[r2SCAN on r2SCAN+rVV10 geometries] bare (111)-oriented copper surface, surface Cu atom (bonded to H and 9 Cu; level with the adsorbate-free surface's top heavy atom; one of 3 alike) beside adsorbed atomic H, coverage 1.14 per nm²: ground-state Bader charge of Cu = 0.07 e, QTAIM charge of Cu in the presence of the core hole, including the hole's charge = 0.56 e